First-principles data

SiH4 adsorbed on Si-terminated CoSi2(111) precovered with 2.7 Me-amd per nm², 1.49 nm² cell, Me-amd: N,N'-dimethylacetamidinate by rev-vdW-DF2 (remark: the layer rearranges into a lower form than its reference; the layer has a lower arrangement that the search missed) → longest silicon-hydrogen bond length in the adsorbate 1.50 Å
Si2H6 on silicon-terminated tetragonal WSi2(112) with a pre-existing CH3 coverage of 4.8 per nm², simulation cell of 1.24 nm² in the surface plane by rev-vdW-DF2 → longest silicon-hydrogen bond length in the adsorbate 1.50 Å, Si–Si bond distance in the adsorbate 2.35 Å